First-principles data

MnB4 in No. 58, +1.5% axial strain along [001] at fixed cross-section by v2-sregTM => density of states within about 0.2 eV of the Fermi level 0.127 states/eV per atom, spin polarisation near the Fermi level -28.24 %, largest spin moment on one atom 0.625 μB
PdPt2Se6 in No. 162, ordering with P-31m symmetry, 33% of pairs unlike by DFT (LDA) (remark: doubtful: it includes the strain energy of another functional's geometry) => energy relative to the P-31m order with 67% unlike pairs 5.664 meV/atom
MoTa2Ti in No. 225 by rMS-RPBEl => density of states within about 0.2 eV of the Fermi level 1.455 states/eV per atom, mean Fermi velocity 4.546 10⁵ m/s, energy relative to the Immm structure 36.20 meV/atom
Ti5HfC4 in No. 156, P = 4 GPa by DFT (PBEsol) => volume 12 Å³/atom
AlCd2AgSe4 in No. 121 by DFT (LDA) => elastic constant C13 56.89 GPa, elastic constant C33 71.12 GPa, elastic constant C44 22.03 GPa, Poisson's ratio (Hill average) 0.386, longitudinal speed of sound in a polycrystal 3.928 km/s, transverse speed of sound in a polycrystal 1.694 km/s
Pt3Fe5Mn2 in No. 10 by DFT (PBEsol) (remark: doubtful) => volume 12 Å³/atom
SnNa2F6 in No. 162 by PET-MAD-S 1.6 (machine-learned potential) => formation energy -2.9 eV/atom
Mn2BaF6 in No. 162 by LDA+U => magnetic moment 1.1 μB/atom